First-principles data

compound	symmetry	functional	result
Cl4 Na6 O1	R-3c	hybrid DFT (HSE06)	calculated direct gap Eg^dir 3.35 eV; calculated electronic band gap Eg with SOC included 3.35 eV
Cs2AgP	Cmcm	r²SCAN+rVV10	calculated direct gap Eg^dir 1.17 eV
MnIn2F5	Pbcn	hybrid DFT (HSE06)	calculated direct gap Eg^dir 0.50 eV
Li2AlCrO4	P2/m	hybrid DFT (HSE06)	calculated direct gap Eg^dir 5.51 eV